First-principles data

DFT (r2SCAN) run on Ac2CdOsO8 (space group P-1), 189Os Mössbauer spectrum finished: quadrupole coupling (Os) = -7.18 mm/s, field gradient Vzz (Os) = -10.1 ×10²¹ V/m², field gradient's asymmetry (Os) = 0.77
r2SCAN with HSE06 band edges run on Nb7TaLi8O24 (space group R3, rhombohedral), F replacing O, 9b position, fractional coordinates 0.02, 0.67, 0.22, optimal growth conditions for forming the defect (remark: further charges may be stable) finished: formation energy with Fermi level in mid gap = -1.01 eV
r2SCAN with HSE06 band edges run on zinc-blende boron arsenide, B self-interstitial, at the chemical potential limit most favorable to the defect (remark: further charges may be stable) finished: formation energy with Fermi level in mid gap = 5.52 eV
DFT (r2SCAN) run on IrCdAsO6 (space group P-31c, trigonal) finished: field gradient Vzz (Ir) = -6.18 ×10²¹ V/m², field gradient's asymmetry (Ir) = 0.00, quadrupole coupling size (Ir) = 122 MHz, highest NQR line (Ir) = 61.0 MHz
DD-RSH-CAM run on 4H-silicon carbide (space group P63mc, hexagonal), Ti interstitial defect (remark: this method failed its lab check on such levels) finished: transition level above valence band (0/-1) = 3.35 eV, transition level below conduction band (0/-1) = 0.01 eV
DFT (r2SCAN) run on AuNiTa (space group C2/m, monoclinic), 197Au Mössbauer effect finished: quadrupole splitting (Au) = -0.53 mm/s, field gradient Vzz (Au) = -4.44 ×10²¹ V/m², field gradient's asymmetry (Au) = 0.89
r2SCAN+rVV10 run on CdAl4Sb4S (space group R3m) finished: rms displacement at 298 K (Cd, c) = 0.117 Å, rms displacement at 298 K (Cd, perpendicular to c) = 0.138 Å, rms displacement at 298 K (Al, c) = 0.109 Å, rms displacement at 298 K (Al, perpendicular to c) = 0.111 Å, rms displacement at 298 K (Sb, c) = 0.104 Å, rms displacement at 298 K (Sb, perpendicular to c) = 0.105 Å
r2SCAN with HSE06 band edges run on rutile tin dioxide (space group P42/mnm, tetragonal), Cl replacing O, at the chemical potential limit most favorable to the defect (remark: further charges may be stable) finished: formation energy with Fermi level at valence band top (charge +1) = -0.15 eV